With r²SCAN, we obtain for Na2RhF6 (space group P42/mnm) a net moment of 0.00 μB per atom. Calculations on C10H8N2O6V2Zn (space group #2) with r2SCAN+rVV10 yield a net moment of 0.00 μB per atom. Calculations on UGaRbCl6 (space group #163) with r2SCAN+U yield a net moment of 0.22 μB per atom. With r2SCAN+U, we obtain for K3CaCe2O6 (space group C2/m) a net moment of 0.08 μB per atom.